| Compound | Space group | Case | experiment | Method | Index of refraction n(λ → ∞) at the independent-particle level | Long-wavelength birefringence in the independent-particle approximation |
|---|---|---|---|---|---|---|
| GeSe₂ | Fdd2, orthorhombic | gap: HSE06, wavelength: 589, thickness: 500 | GeSe2 (phase not stated): refractive index 3.32 (at 589 nm, greatest principal value) | r2SCAN with independent particles and HSE06's gap, at long wavelengths | 2.57 | 0.064 |
| ilmenite-type MgSnO3 | R-3 | gap: HSE06, wavelength: 589, thickness: 500 | - | r2SCAN with independent particles and HSE06's gap, at long wavelengths | 1.84 | 0.040 |
| ferrous pseudobrookite (FeTi₂O₅) | - | gap: own, wavelength: 589, thickness: 500 | - | r2SCAN+U with independent particles and r2SCAN+U's gap, at long wavelengths | 2.345 | 0.154 |
| gamma-CuI | - | gap: HSE06, wavelength: 589, thickness: 500 | refractive index 2.346 (marshite, at 589 nm, natural crystal) | r2SCAN+rVV10 with independent particles and HSE06's gap, at long wavelengths | 2.31 | 0.000 |